Calculated properties

We ran AM05 on trigonal CrMoN₄V₂ (P3̄m1) (P-3m1 order with 9% unlike pairs) (remark: doubtful: it includes the strain energy of another functional's geometry) and found that its energy relative to the P3m1 order with 9% unlike pairs is -0.528 meV/atom.